DFT results

## Sr$_{3}$Lu$_{4}$O$_{9}$ (space group R3), (02$\bar{2}$7) surface
DFT-r2SCAN results
surface energy per unit area: 1.2 J/m²

## HfV$_{2}$ (space group P6$_{3}$/mmc), (10$\bar{1}$0) surface
DFT-r2SCAN results
surface energy per unit area: 2.1 J/m²

## CoRh$_{3}$ (space group P6$_{3}$/mmc), (30$\bar{3}$1) surface
DFT-r2SCAN results
surface energy per unit area: 2.4 J/m²

## Fe$_{3}$Al (triiron aluminide) (space group P4/mmm), (101) surface
DFT-r2SCAN results
surface energy per unit area: 2.3 J/m²

## Ni$_{2}$In$_{2}$Ga (space group P$\bar{3}$m1), (11$\bar{2}$0) surface, spin-restricted
DFT-PBEsol results
surface energy per unit area: 1.2 J/m²

## Ta$_{3}$C$_{2}$ (space group R$\bar{3}$m), (01$\bar{1}$8) surface
DFT-r2SCAN results
surface energy per unit area: 2.6 J/m²

## C-type neodymium sesquioxide, (110) surface
DFT-r2SCAN results
surface energy per unit area: 1.1 J/m²

## Ni$_{2}$In$_{2}$Ge (space group P$\bar{3}$m1), (0001) surface, spin-restricted
DFT-r2SCAN results
surface energy per unit area: 0.8 J/m²

## α-diiron trioxide, (0001) surface
DFT-r2SCAN results
surface energy per unit area: 1.3 J/m²
measured: Fe2O3 (R-3c): mean surface energy 1.35 J/m² (300 K)

## Ru4SnGe2Si (space group P1), (100) surface
DFT-r2SCAN results
surface energy per unit area: 1.6 J/m²

## ordered Na$_{0.5}$Li$_{0.5}$ScTe$_{2}$ (space group P$\bar{3}$m1), (0001) surface
r²SCAN+rVV10 results
surface energy per unit area: 0.5 J/m²

## RbTaF6 (space group R-3), (11-20) surface
DFT-r2SCAN results
surface energy per unit area: 0.1 J/m²

## CoGaAl$_{2}$O$_{6}$ (space group Cm), (100) surface, spin-restricted
DFT-r2SCAN results
surface energy per unit area: 1.0 J/m²

## Os$_{4}$TlSb$_{12}$ (space group Im$\bar{3}$), (310) surface
DFT-r2SCAN results
surface energy per unit area: 0.9 J/m²

## cubic stannous selenide (space group P2$_{1}$3), (201) surface
r²SCAN+rVV10 results
surface energy per unit area: 0.4 J/m²

## La3CuSiS7 (space group P63), (20-21) surface
DFT-r2SCAN results
surface energy per unit area: 0.8 J/m²